DFT results

La₁₀Ag₈ZnCu [I4/mmm, tetragonal] by MACE-MPA-0 (machine-learned potential) → formation energy per atom -0.27 eV per atom
Au4InSn2 [Pbam] by DFT-LDA (remark: doubtful: it includes the strain energy of another functional's geometry) → formation energy per atom -0.10 eV per atom
SnGe₃STe₂Se [P1, triclinic] by AM05 → formation energy per atom -0.21 eV per atom
Ba₂Zn₄SiGe₃O₁₄ [Pm, monoclinic] by GGA-PBEsol → formation energy per atom -2.07 eV per atom
TiRhPtZn [I4̄m2, tetragonal] by r²SCAN+SOC → formation energy per atom -0.87 eV per atom
Mg8Ga2SnPb [I4/mmm] by HSE (remark: doubtful: it includes the strain energy of another functional's geometry) → formation energy per atom -0.13 eV per atom
Ni₂V₂O₇ [C2/c, monoclinic] by GGA-PBEsol (remark: not the ground state) → formation energy per atom -1.74 eV per atom
Rh₆CoPt₂ [C2/m, monoclinic] by r²SCAN → formation energy per atom -0.03 eV per atom